DFT results

r²SCAN predicts that Li4CuOsO6 (C2) has a volume per atom of 9 A^3/atom.